TaNbC [Cm] was studied in HSE06, where its calculated band gap equals 0.00 eV.
tetragonal Ca2PdIn [P4/mmm] was studied in HSEsol, where its density of states within about 0.2 eV of the Fermi level equals 0.380 states/eV per atom.
Within HISS, orthorhombic HfNi2Ga [Immm] is found to have a density of states within about 0.4 eV of the Fermi level of 0.426 states/eV per atom.
Within PBEsol, orthorhombic Ga2B3As3Sb2 [Imm2] (under 16 GPa) is found to have a lowest optical phonon at the zone centre (negative if imaginary) of 34.72 cm⁻¹.
Within LDA, trigonal HfV3S3Se5 [P3m1] (remark: doubtful: it includes the strain energy of another functional's geometry) is found to have a formation energy of -0.96 eV per atom.
rhombohedral WTi2VC4 [R3m] was studied in HSE06, where its density of states within about 0.2 eV of the Fermi level equals 0.322 states/eV per atom.
Within optPBE-vdW, monoclinic TiTe3 [P21/m] is found to have a volume of 28.5 Å³ per atom.
Within r2SCAN, NaIrS2 [P3m1] is found to have a hole mass (harmonic mean over directions) of 0.991 m_e.